Computed values

tetragonal CoCdNa2O4 (I-4) by r2SCAN+U shifted to the HSE06 gap => refractive index at 589 nm (across c) 2.48, refractive index at 589 nm (along c) 2.02
trigonal IrHgTlCl6 (P312) by r2SCAN+rVV10 => volume 28 Å³ per atom
monoclinic LaSe2 (P21/c) by r2SCAN+rVV10 => mean Bader basin volume (La) 21.0 Å³, mean Bader basin volume (Se) 28.5 Å³
TaNb2VN (P4/mmm) by r²SCAN => interband ε2 (3 eV) 17, interband ε2 (5 eV) 11